DFT results

crystal  case  functional  remark  result
Ru(0001) (clean surface)  C atom (bonded to 3 C) of intact adsorbed Pt(MeCp)Me3, surface coverage 0.99 nm⁻²  r2SCAN ΔSCF on r2SCAN+rVV10 geometries  its lab check passed, but had no case like this; partly dissociated, with a bond stretched by over 18%; at best metastable, as a reacted form is lower  binding energy of the C 1s photoemission line (zero at the Fermi level, calibrated using one measured line) 284.09 eV
ZnO(101̄0) (wurtzite), hydroxylated, with 3.0 terminal OH/nm², 3.0 bridging OH/nm² and 3.0 H₂O/nm²  C atom (in C2H5S; bonded to 2 H, C and S) of reacted EtSH (split into C2H5S (on Zn) and H2O (with OH from the slab, with no bond to the surface)), surface coverage 0.75 nm⁻²  PBEsol ΔSCF on r2SCAN+rVV10 geometries  its lab check passed, but had no case like this; other products may be lower  BE(C 1s) relative to E_vac of the surface prior to adsorption (single-line experimental calibration) 289.67 eV
hydroxylated monoclinic HfO2(-111), with 2.3 terminal OH and 2.3 bridging OH per nm²  C atom (in C10H14IrO4; bonded to O and 2 C; one of 4 alike) of the adsorbed product of the step O-H* + Ir(acac)3 → O-Ir(acac)2* + Hacac, coverage 0.76 per nm²  r2SCAN ΔSCF on r2SCAN+rVV10 geometries  its lab check passed, but had no case like this; the product may have lower forms; less sure, as electrons probably drifted into a level that the hole pulls down  BE(C 1s) relative to E_vac of the surface prior to adsorption (single-line experimental calibration) 291.63 eV
α-cristobalite SiO2(101) with 4.9 single silanols per nm²  C atom (in C4FeO4; bonded to O and Fe; one of 4 alike) of the adsorbed product of the step Fe(CO)5 → Fe(CO)4* + CO, coverage 0.61 per nm²  HSE06 ΔSCF on r2SCAN+rVV10 geometries  its lab check passed, but had no case like this; the product may have lower forms; less sure, as electrons probably drifted into a level that the hole pulls down  BE(C 1s) relative to E_vac of the surface prior to adsorption (single-line experimental calibration) 292.72 eV